{"formula": "a single Mo adatom on Mo(110) with Ni in a quarter of its top layer", "xc": "RPBE", "remark": "the same calculation in r2SCAN+rVV10 missed its lab check on metal adatoms; the added element's arrangement is assumed", "adsorption energy relative to the free atom (negative = bound) [eV]": -4.740}
{"formula": "a single Ru adatom on Cu(100) with Pd in a quarter of its top layer", "xc": "RPBE", "remark": "the same calculation in r2SCAN+rVV10 missed its lab check on metal adatoms; the added element's arrangement is assumed", "adsorption energy relative to the free atom (negative = bound) [eV]": -3.091}